r²SCAN+rVV10 predicts that monoclinic (P21/c) HfO2 with Ta on 3.12% of the cation sites and N on 1.56% of the anion sites (stress-free, one quasi-random Hf31TaO63N cell) (remark: not checked against measurements) has a computed band gap (counting any defect levels) of 4.12 eV. HSE06 on r²SCAN geometries predicts that an O atom (bonded to 1 In and 2 Ga; 3.00 Å from the defect) at an O vacancy holding two H (charge +2; as one H on metal and a hydroxyl; the missing O was bonded to 2 In, 1 Ga and 1 Zn; nearest metals Ga at 1.7 Å, Zn at 2.2 Å, In at 2.3 Å, In at 2.3 Å and In at 3.7 Å) in InGaZnO4 (amorphous, quench rate = 270 K/ps) (remark: such values missed their lab check; a learned potential made the glass) has a quadrupole coupling C_Q of ¹⁷O of 4.10 MHz.